Crystal & Case & Functional & Remark & Result \\
\hline
one Bi atom on free-standing monolayer 1H-MoSe2 with a vacancy of one Mo and three of its Se neighbours (cut from the upper face) & where it lands from above & r2SCAN+rVV10 & this method missed its lab check & height above the sheet's mid-plane 1.82 Å \\
C solute at the Σ5 (310)[001] STGB in bcc Mo & interstitial, 1.27 solute atoms/nm² & PBEsol + Landauer transport & the same calculation in r2SCAN missed its lab check on pure metals' clean boundaries & specific resistance added to the clean boundary's 0.092 fΩ m²; specific resistance 0.729 fΩ m²; mean electron reflection probability 48.0 %; Landauer conductance per area 0.6584 ×10¹⁵ S/m² \\
organosilicate glass (SiCOH) with two methyl groups to three Si (modelled as Si27C18O45H54) & reaction Si-CH3 + HBr → Si-Br + CH4 of one molecule with one Si-CH3 bond, at one 1.85 Å bond picked for a low transition state, with the attacked Si bonded to 3 O and 1 C, and the leaving C to 3 H and 1 Si at angles of 110°, 111° and 112° to the bond & r2SCAN+rVV10 & the glass is a bond-switching model & zero-point correction to the energy of the molecule beside the bond before it reacts (relative to the free gas and the empty glass) 0.05 eV; zero-point correction to the transition-state energy (relative to the free gas and the empty glass) 0.09 eV; zero-point correction to the reaction energy (from the free gas and the empty glass, with the by-product removed to the gas) 0.08 eV \\
C segregant at the Ti-terminated Ir(111)/TiN(111) coincidence interface & 1 solute per 1.02 nm², 16:13 surface unit cell match, twist angle 13.9°, TiN strain 0.8% and 0.8% & DFT (r2SCAN) & not checked against measurements; an idealized interface, with no sites tried inside the TiN; the conductor would break within itself first & free-surface segregation energy from an interstitial site in bulk Ir (negative if bound) (solute on the TiN fracture surface) -2.66 eV \\
hydrogen-terminated Si(001)-2×1 surface & reaction H* + H* → H2(g) (recombinative desorption) at facing atoms of two dimer rows (Si-H and Ge-H), 2.36 nm² surface cell & RPBE//r2SCAN+rVV10 & r2SCAN+rVV10 missed its lab check on barriers; the path was followed in a higher electronic state & activation barrier 2.11 eV; reverse barrier (from the adsorbed products) 0.26 eV \\
gas-phase reaction AsMeCl2 → AsCl2 + Me & - & PBE0-D3(BJ) & - & As-C distance to the leaving ligand in the reactant 1.947 Å; total Wiberg-Mayer bond order to the leaving ligand 0.98; relaxed force constant of the bond that breaks 248 N/m; Bader charge on the leaving ligand in the reactant -0.22 e; electronic dissociation energy to unrelaxed fragments 300 kJ/mol \\
amorphous InGaZnO4 of low density (4.75 g/cm³) & O atom (bonded to 1 In and 2 Zn; 2.62 Å from the defect) at interstitial H (charge -1; as a hydroxyl; nearest metals Ga at 2.5 Å, Zn at 2.5 Å, Ga at 2.9 Å, Zn at 2.9 Å and Zn at 3.2 Å) & LAK on r2SCAN geometries & such values missed their lab check; a learned potential made the glass; metals trap two of the electrons, and in HSE06 such forms are almost never as stable as charge +1; includes a lasting rearrangement of the glass & quadrupole coupling C_Q of ¹⁷O -3.82 MHz \\
CH$_3$ adlayer on Si-terminated Mo$_5$Si$_3$(110) & surface cell area 1.01 nm² & r2SCAN+rVV10//rev-vdW-DF2 & not checked against measurements; the surface itself rearranges; at best metastable in rev-vdW-DF2; a forced packing, past saturation & mean adsorption energy per adsorbate (negative if bound) (13.9 per nm²) -1.03 eV \\
polar orthorhombic (Pca21) ZrO2 with Sc on 12.5% of the cation sites and compensating vacancies on 3.12% of the O sites & stress-free, one quasi-random Zr28Sc4O62 cell & HSE06 on r2SCAN+rVV10 geometries & not checked against measurements; the polar phase is strongly distorted & calculated band gap (counting any defect levels) 5.19 eV \\
a-Si$_3$N$_4$ slab terminated by NH$_2$ (4.3 nm⁻²) and NH (4.3 nm⁻²) & reaction [C5H7O2]* + Ru(chd)(CO)3 → [C5H7O2]Ru(chd)(CO)2* + CO (Ru(chd)(CO)3 = tricarbonyl(1,3-cyclohexadiene)ruthenium) at a full inhibitor layer of acetylacetone (enol) (bound by Hacac + NH2* → C5H7O2* + NH3; 3.4 per nm²), less one molecule per cell,, surface cell area 1.16 nm², p = 10 Pa & transition-state theory on ωB97M-V//r2SCAN+rVV10 & not checked against measurements; a lower path may exist; from a constrained structure, not a true saddle; its edge-sharing tetrahedra may be unusually reactive; one patch of a glass that a learned potential made; the separated products may be too high; the slab has a lower form; with estimated vibrations & log10 of the net rate per site in s⁻¹, ignoring competing reactions (150 °C) -14.0; log10 of the net rate per site in s⁻¹, ignoring competing reactions (250 °C) -11.5; log10 of the net rate per site in s⁻¹, ignoring competing reactions (350 °C) -9.7 \\
gas-phase reaction Mo(CO)5(NCMe) → Mo(CO)4(NCMe) + CO & NCMe: acetonitrile & PBE0-D3(BJ) & this method missed its lab check & bond dissociation enthalpy at 298 K 159.7 kJ/mol; reaction entropy at 298 K and 1 bar 169 J/(mol K) \\
gas-phase ion-pair formation e⁻ + GaMe2(OAc) → GaMe(OAc)⁺ + CH3⁻ + e⁻ & - & r2SCAN-D4//ωB97X-D3(BJ) & not checked against measurements & thermochemical threshold energy at 0 K 9.64 eV \\
the reaction chain-C6* → CCCC* + C2* on Ni-terminated δ-Ni2Si(100) (axes b < a < c) & chain-C6: a chain of bare carbon atoms & RPBE//rev-vdW-DF2 & - & activation barrier from the adsorbed reactant 1.91 eV \\
[VO$_2$F(OH)]⁻ in aqueous solution & tetrahedrally coordinated, S = 0 state & B3LYP-D4/C-PCM with no outer waters & - & bond length from V to F 1.808 Å; bond length from V to oxo 1.625 Å; bond length from V to hydroxide 1.813 Å \\
amorphous HfO$_2$ with 6.7×10¹⁴ OH/cm² & reaction O-HfCl3* + H2O → O-HfCl2(OH)* + HCl (co-reactant's ligand exchange; following O-H* + HfCl4 → O-HfCl3* + HCl; the grafted Hf is bonded to one O and one OH of the surface), 1.19 nm² surface cell & r2SCAN+rVV10 & not checked against measurements; one patch of a glass that a learned potential made & adsorption energy before reaction (negative if bound) -0.94 eV; reaction energy (from the separated reactants to the separated products) 0.41 eV; reaction energy (from the separated reactants to the separated products, at the best site found) -0.01 eV; reaction energy (from the separated reactants to the adsorbed products, before desorption) -0.07 eV; desorption energy of the gaseous product 0.48 eV \\
the gas-phase ligand exchange MoO2F2 + SiH2Cl2 → MoO2ClF + SiH2ClF & - & PW6B95-D3(BJ)//ωB97X-D3(BJ) & not checked against measurements & reaction enthalpy at 298 K -46.3 kJ/mol \\
gaseous InMe3(OH2)⁺ & doublet, cation of: aquatrimethylindium & ωB97X-D3(BJ) & - & largest C-In-O angle 97 degrees \\
gaseous PdOF⁻ & triplet, anion of: fluorooxopalladium & PBE0-D3(BJ)//ωB97X-D3(BJ) & the singlet is spin-contaminated, so the true gap is probably about twice this & electronic energy of the singlet relative to the triplet 0.34 eV \\
wurtzite gallium nitride & complex formed by a vacant Ga site and Al incorporated on the Ga sublattice, charge 0, spin 3/2, about Cs symmetry, nucleus: Ga with 4 N at 1.93 to 1.95 Å, 1.93 Å from the atom with the most spin, mean of 2 alike & PBEsol on HSE06 geometries & the isotropic part lacks core polarization & isotropic ⁶⁹Ga hyperfine coupling a -26.2 MHz; axial ⁶⁹Ga hyperfine coupling b (A∥ = a + 2b) 1.10 MHz \\
cyclo[CH$_2$CH$_2$CH$_2$CHCH] surface species on tungsten (110) & - & rev-vdW-DF2 & - & shortest bond from adsorbate C to surface W 2.17 Å; shortest bond from adsorbate H to surface W 1.96 Å; longest C-H bond length within the adsorbate 1.18 Å; longest C-C bond length within the adsorbate 1.55 Å \\
gaseous SiCl3(OPh)⁻ & doublet, anion of: trichloro(phenoxy)silane & ωB97X-D3(BJ) & - & largest Cl-Si-O angle 106 degrees \\
β-gallium oxide & B incorporated on the Ga sublattice, Wyckoff 4i, first shell of 4 O, mean neighbour distance 1.85 Å, at the chemical-potential limit most favourable to the defect (B: -1.44 eV, Ga: -0.17 eV, zero = pure element) & r2SCAN with HSE06 band edges & not checked against measurements & formation energy with Fermi level at valence band top (charge +2) 0.06 eV; formation energy with Fermi level at valence band top (charge 0) 1.05 eV; formation energy with Fermi level in mid gap 1.05 eV \\
Zr-substituted perovskite SrTiO$_3$ (1 Zr on Ti sites per 4 formula units) & (110) thin film with in-plane lattice fixed to that of SrRuO$_3$, P1 symmetry, pseudocubic notation with a ≤ b & PBEsol on r2SCAN+rVV10 geometries & not checked against measurements; for one orientation of the dopants & mean Born effective charge of Ti along a 6.57 e; mean Born effective charge of Ti along b 6.60 e; mean Born effective charge of Ti along c 6.71 e; mean Born effective charge of O along a -3.03 e; mean Born effective charge of O along b -3.03 e; mean Born effective charge of O along c -3.08 e \\
amorphous TiO$_2$ with 4.1 OH per 100 Å² of surface & reaction [C4H12NSi]* + Ru(tmm)(CO)3 → [C4H12NSi]Ru(tmm)(CO)2* + CO (Ru(tmm)(CO)3 = tricarbonyl(trimethylenemethane)ruthenium) at a full inhibitor layer of bis(dimethylamino)dimethylsilane (bound by SiMe2(NMe2)2 + H* → SiC4H12N* + C2H7N; 2.0 per nm²), less one molecule per cell,, 1.46 nm² supercell & optB88-vdW//r2SCAN+rVV10 & not checked against measurements; one patch of a glass that a learned potential made & reaction energy (from the separated reactants to the adsorbed products) 0.74 eV; reaction energy (from the separated reactants to the separated products) 1.06 eV \\